First-principles data

Calculations on the reactant-complex minimum on the gas-phase potential energy surface for Al(CH3)3 + Si(OH)(CH3)(OSiH3)2 → Al(OSi(CH3)(OSiH3)2)(CH3)2 + CH4 (singlet; second reactant: a molecular model of a silanol beside a methyl; surface modeled: a low-k organosilicate) with ωB97X-D3(BJ) yield an entropy difference ΔS vs. free reactants (298 K, 1 bar) of -183.3 J/(mol K) and a Hirshfeld partial charge summed over the first reactant's atoms of -0.26 e.